r2SCAN ΔSCF on r2SCAN+rVV10 geometries run on amorphous Si3N4 with 4.3 NH2 and 4.3 NH per nm², surface N atom (bonded to 3 Si; 3.2 Å below the surface's top heavy atom) (remark: its lab check passed, but had no case like this; one small patch, and a learned potential made the glass; the surface is metastable, as it has a lower form) finished: core-level N 1s binding energy (from the vacuum level, calibrated to one measured line) = 400.43 eV
PBEsol ΔSCF on r2SCAN+rVV10 geometries run on α-cristobalite SiO2(101) slab with single (Q3) silanols at a coverage of 4.9 nm⁻², N atom (in C4H14N3Sn; bonded to 2 H and Sn; accepting an H bond from O) of the adsorbed product of the step O-Sn(NMe2)3* + NH3 → O-Sn(NH2)(NMe2)2* + HNMe2 (earlier: Sn(NMe2)4 binds at O-H and loses NMe2 as HNMe2), coverage 0.61 per nm² (remark: its lab check passed, but had no case like this; the product may have lower forms) finished: core-level N 1s binding energy (from the vacuum level of the adsorbate-free surface, calibrated to one measured line) = 404.74 eV